Computed values

[DFT (r2SCAN)] trigonal Sc3As2S (P-3m1), (10-10) face, 13.1 Å thick film: average nearest-neighbor distance = 2.608 Å, extent of the slab's atomic coordinates along the surface normal = 12.24 Å, shortest interatomic distance = 2.499 Å
[DFT (r2SCAN)] trigonal Nb2Ru (P-3m1), (11-20) face, 4.5 Å thick film: average nearest-neighbor distance = 2.557 Å, extent of the slab's atomic coordinates along the surface normal = 2.418 Å, shortest interatomic distance = 2.497 Å